Crystal	System	Method	Remark	Result
freestanding HfO2 membrane with (011) faces and 8 cation layers, derived from the polar oIII polymorph (Pca2_1)	biaxially strained by +3%, positive and negative faces capped with OH⁻ and H⁺ respectively, 1 of each per 39 Å² cell, polar axis [001]	one-shot HSE06 on r2SCAN+rVV10 orbitals and geometries	not checked against measurements; sensitive to the arrangement of H; the k-mesh can miss a band edge	IP of the P+ surface 7.75 eV; ionization energy (IE) at the face with negative polarization charge 5.95 eV; electron affinity E_vac − EC on the side with positive bound polarization charge 3.07 eV; electron affinity (EA) on the face with negative polarisation charge 1.26 eV; theoretical electronic band gap (counting any surface states) 4.69 eV
isolated slab with 5 metal-atom layers built from bulk P21/c ZrO2 in the (011) orientation	clean slab	r2SCAN+rVV10	not checked against measurements; the k-mesh can miss a band edge	ionization energy of the surface with the higher vacuum level 6.45 eV; ionisation energy on the lower-vacuum-level side 6.06 eV; electron affinity of the surface with the higher vacuum level 2.47 eV; electron affinity Eea of the termination with the lower vacuum energy 2.09 eV; theoretical electronic band gap (counting any surface states) 3.98 eV
freestanding Hf0.5Zr0.5O2 membrane with (001) faces and 6 cation layers, derived from the polar oIII polymorph (Pca2_1)	polar axis c, Hf and Zr in alternate planes, at +3% biaxial strain, with 1 × (OH⁻ added on the positive face and H⁺ added on the negative face) per 28 Å² cell	one-shot HSE06 on r2SCAN+rVV10 orbitals and geometries	this method missed its lab check; sensitive to the arrangement of H; the k-mesh can miss a band edge	ionization energy (IE) from the bulk VBM at the face with positive polarization charge 7.66 eV; bulk-referenced ionization potential of the negatively polarized surface 6.96 eV